Computed values

K2RuBr6 in C2/m, neutral vacant potassium site, 36-atom cell | HSE06 hybrid DFT | computed energy of the lowest unoccupied state relative to the highest occupied state: 0.475 eV | cell spin magnetic moment: 9 μB | largest atomic spin magnetic moment: 2.126 μB
hexagonal-diamond Ge in P63/mmc, substitutional lithium dopant, 1.39% Li | r2SCAN+D3(BJ)-ATM | computed energy of the lowest unoccupied state relative to the highest occupied state: 0.000 eV
ferropseudobrookite (FeTi2O5) | HISS | computed energy of the lowest unoccupied state relative to the highest occupied state: 3.058 eV | largest atomic spin magnetic moment: 3.557 μB
antifluorite Mg2Si, iridium at the magnesium position, 1 in 32 | rMGGAC | computed energy of the lowest unoccupied state relative to the highest occupied state: 0.000 eV
InGa6As6Sb in Cm, neutral arsenic on the gallium site (site 6 of 6), 42-atom cell | optPBE-vdW | computed energy of the lowest unoccupied state relative to the highest occupied state: 0.000 eV
HfSiO4 in I41/amd, V substituting for Si, 1 in 8 | HSE06 hybrid DFT | computed energy of the lowest unoccupied state relative to the highest occupied state: 2.705 eV | cell spin magnetic moment: 1 μB | largest atomic spin magnetic moment: 0.764 μB
Ga5AlAs2Sb4 in Pm, neutral vacant antimony site (site 3 of 4), 24-atom cell | r2SCAN+D3(BJ) | computed energy of the lowest unoccupied state relative to the highest occupied state: 0.000 eV
Bi2Sb4Te9 in P3m1 | vdW-DF-C09 | computed energy of the lowest unoccupied state relative to the highest occupied state: 0.091 eV
TlC4O2F2 in P-1, P substituting for O (site 2 of 2), 12.5% P | HSE06 hybrid DFT | computed energy of the lowest unoccupied state relative to the highest occupied state: 1.071 eV | cell spin magnetic moment: 1 μB | largest atomic spin magnetic moment: 0.219 μB
Ag2CuAsO4 in P1 | DFT (PBEsol) | computed energy of the lowest unoccupied state relative to the highest occupied state: 0.104 eV
Cd3Zn5Se4Te4 in R3m, bromine at the selenium position (site 2 of 4), 25% Br | HSE06 hybrid DFT (remark: doubtful: the moment doesn't fit the electron count, so bands are partly filled on this k-mesh) | computed energy of the lowest unoccupied state relative to the highest occupied state: 0.000 eV | cell spin magnetic moment: 0.555 μB | largest atomic spin magnetic moment: 0.159 μB
In2Al2PSb3 in Pm, germanium at the antimony position (site 1 of 3), 1 in 12 | optB86b-vdW | computed energy of the lowest unoccupied state relative to the highest occupied state: 0.000 eV
In3AlAs2Sb2 in R3m | HSE06 hybrid DFT | computed energy of the lowest unoccupied state relative to the highest occupied state: 0.031 eV
InGa4As2Sb3 in F222, germanium at the gallium position (site 2 of 2), 1 in 12 | rev-vdW-DF2 | computed energy of the lowest unoccupied state relative to the highest occupied state: 0.000 eV
In5GaSb6 in Cm, bismuth at the antimony position (site 4 of 6), 1 in 18 | DFT (PBEsol) | computed energy of the lowest unoccupied state relative to the highest occupied state: 0.000 eV
Tl3SCl in C2/m, lead at the thallium position (next to 3 S), 1 in 18 | r2SCAN+rVV10+SOC | computed energy of the lowest unoccupied state relative to the highest occupied state: 0.000 eV
In4BiTe2 in I41/amd, Sn substituting for Bi, 1 in 4 | HSE06 hybrid DFT | computed energy of the lowest unoccupied state relative to the highest occupied state: 0.000 eV
ordered InAs0.5Sb0.5 in Cm, hafnium at the indium position (site 6 of 8), 1 in 24 | HSE06 hybrid DFT | computed energy of the lowest unoccupied state relative to the highest occupied state: 0.000 eV
Pb4SSe2Te in P2/m, antimony at the tellurium position, 1 in 4 | BEEF-vdW | computed energy of the lowest unoccupied state relative to the highest occupied state: 0.000 eV
Cs2OsO2F4 in C2/m, neutral vacant oxygen site, 36-atom cell | SOGGA11-X | computed energy of the lowest unoccupied state relative to the highest occupied state: 3.750 eV | cell spin magnetic moment: 2 μB | largest atomic spin magnetic moment: 1.358 μB
Hg2AsCl2 in C2/m, neutral vacant chlorine site (site 2 of 3), 40-atom cell | HSE06 hybrid DFT | computed energy of the lowest unoccupied state relative to the highest occupied state: 0.000 eV
BiTaO4 in Pnc2, neutral vacant oxygen site (3-fold site), 24-atom cell | HISS | computed energy of the lowest unoccupied state relative to the highest occupied state: 2.385 eV
Hf2Zr2S5Se3 in P3m1, neutral lithium interstitial, 36-atom cell | r2SCAN+D3(BJ)-ATM | computed energy of the lowest unoccupied state relative to the highest occupied state: 0.000 eV
Ge3Si in Pm, neutral Si vacancy (site 4 of 4), 64-atom cell | DFT (PBEsol) | computed energy of the lowest unoccupied state relative to the highest occupied state: 0.000 eV
rhombohedral Sb2Te3 in R-3m | DFT (PBEsol) | computed energy of the lowest unoccupied state relative to the highest occupied state: 0.077 eV
Cd2GeAs4 in Pnma, vanadium at the cadmium position, 1 in 8 | LDA+U (remark: doubtful) | computed energy of the lowest unoccupied state relative to the highest occupied state: 0.133 eV
tetragonal Mg2CoH5, neutral vacant hydrogen site (site 2 of 2), 32-atom cell | r2SCAN meta-GGA | computed energy of the lowest unoccupied state relative to the highest occupied state: 0.000 eV
LiMnBO3 in P-6, Pb substituting for Li, 1 in 6 | HSE06 hybrid DFT (remark: not the ground state) | computed energy of the lowest unoccupied state relative to the highest occupied state: 1.526 eV | cell spin magnetic moment: 29 μB | largest atomic spin magnetic moment: 4.372 μB
In6P3AsSb2 in Pm, neutral vacant phosphorus site (site 3 of 3), 24-atom cell | r2SCAN meta-GGA | computed energy of the lowest unoccupied state relative to the highest occupied state: 0.000 eV
CsK11Ga12H12 in C2/m, close pair | HISS (remark: doubtful) | computed energy of the lowest unoccupied state relative to the highest occupied state: 0.197 eV
Ba2HgS3 in Pnma, P substituting for S (site 3 of 3), 8.33% P | HSE06 hybrid DFT | computed energy of the lowest unoccupied state relative to the highest occupied state: 0.100 eV | cell spin magnetic moment: 1 μB | largest atomic spin magnetic moment: 0.367 μB
RuCuAl in F-43m, molybdenum at the ruthenium position, 12.5% Mo | HSE06 hybrid DFT | computed energy of the lowest unoccupied state relative to the highest occupied state: 0.000 eV